1. LaAg₃Sn₂ (C2/m, #12): r2SCAN meta-GGA mean Bader charge (La) 1.49 e, mean Bader charge (Ag) -0.31 e, mean Bader charge (Sn) -0.28 e
2. Li₂PuCl₆ (P4₂/mnm, #136): r2SCAN+U mean Bader charge (Li) 0.92 e, mean Bader charge (Pu) 2.32 e, mean Bader charge (Cl) -0.69 e
3. C17H8AgF3N2O3S (P-1): r2SCAN+rVV10 mean Bader charge (Ag) 0.77 e, mean Bader charge (C) 0.22 e, mean Bader charge (O) -1.39 e, mean Bader charge (N) -1.33 e, mean Bader charge (H) 0.10 e, mean Bader charge (S) 3.51 e
4. Cu3Sn(PO4)4 (Pm): r2SCAN meta-GGA mean Bader charge (Cu) 1.39 e, mean Bader charge (Sn) 2.70 e, mean Bader charge (P) 3.87 e, mean Bader charge (O) -1.40 e